Computed values

* Pt8Sc2As (space group P4/mmm, No. 123), neutral Pt-site vacancy (site 3 of 3), 33 atoms/cell: BEEF-vdW density of states within about 0.4 eV of the Fermi level 0.421 states/eV per atom
* Al3Fe8Nb (space group P3m1, No. 156): PBEsol+DMFT largest lasting moment of a d shell in the paramagnet 1.171 μB, largest instantaneous moment of a d shell 2.077 μB
* Zn5Cd3O8 (space group P3m1, No. 156), Ni-for-Zn substitution (site 5 of 5), sublattice concentration 1/15: HSE (remark: doubtful: it includes the strain energy of another functional's geometry) substitution energy 1.63 eV
* CdSn4Se5 (space group I4), neutral Se vacancy (next to 1 Cd and 5 Sn), 30-atom cell, from the pure elements: rev-vdW-DF2 (remark: doubtful: it includes the strain energy of another functional's geometry) formation energy 1.64 eV
* W13Nb3 (space group Amm2, No. 38): GGA-PBEsol density of states within about 0.4 eV of the Fermi level 0.428 states/eV per atom
* Sc2O, (101) thin film, ~12 Å thick, outermost Sc replaced by Ga: GGA-PBEsol density of states within about 0.2 eV of the Fermi level 0.629 states/eV per atom
* (100)-oriented Ag2SrSbAs surface (space group P4/nmm, No. 129), film thickness 6.9 Å: HISS (remark: doubtful: it includes the strain energy of another functional's geometry) surface energy 0.62 J/m²
* Ag2F5 (space group C2/c), (100) surface, 13.5 Å film: GGA-PBEsol work function 7.04 eV
* Ti2SiAsTe2, neutral Te-site vacancy in a sheet, pure-element reservoirs, 24-atom supercell: HSE (remark: doubtful: it includes the strain energy of another functional's geometry) formation energy 2.72 eV
* (10-10)-oriented beta-sodium azide surface, film thickness 10.5 Å: r²SCAN electron affinity 2.06 eV
* (010)-oriented HgCd2Se2Te surface (space group Cm, No. 8), film thickness 8.8 Å: r²SCAN ionization potential 5.70 eV
* ZnMn4MgSe6 (space group Amm2, No. 38): r²SCAN mean distance from Zn to its 5 nearest neighbours 2.619 Å